formula	symmetry	theory	electronic permittivity
Bi2ZnB2O7	Pba2, orthorhombic	r2SCANh	4.08